compound & space group & case & method & remark & result \\
\hline
Nb2V3Al & R-3m & - & DFT (PBEsol) & doubtful & resistivity ρ at 300 K 95 μΩ-cm \\
In1 N2 Ti4 Zn1 & #187 & uniaxially strained by -3% along [1-100], zero transverse strain & HSE06 hybrid DFT & - & calculated bandgap 0.0 eV \\
InAlGa2P4 & Amm2 & on the lattice of InAlGa2As4 & DFT (PBEsol) & - & calculated bandgap 0.7 eV \\
H4 Pd1 Sr2 & #139 & - & r2SCAN meta-GGA & - & conduction-band effective mass 0.43 m_0 \\
As1 Bi1 Sb2 Sn2 Zn2 & #5 & - & SevenNet-l3i5 (machine-learned potential) & - & G$_{VRH}$ 11.61 GPa; VRH Young's modulus 31.80 GPa; highest Γ-point phonon frequency of the simulation cell 197.1 cm⁻¹; Zn$_2$Sn$_2$AsSb$_3$–Zn$_2$Sn$_2$AsBi$_3$ mixing energy (C2 endmembers as reference) 3.944 meV atom⁻¹; isotropic Poisson ratio (VRH) 0.370; longitudinal sound velocity v$_l$ (polycrystalline) 3.098 km/s \\
Mo2 N1 Ta1 & #12 & - & r2SCAN meta-GGA & - & lowest zone-center optical phonon frequency (negative if imaginary) 125.0 cm⁻¹ \\
Al1 Te1 & #225 & uniaxially strained by +1.5% along [001], zero transverse strain & DFT (PBEsol) & without LO-TO splitting & ω$_{max}$(Γ) 155 cm⁻¹ \\
Ba2 Cu1 Ge2 Zn1 & #187 & - & r2SCAN meta-GGA & - & resistivity ρ at 300 K 40 μΩ-cm \\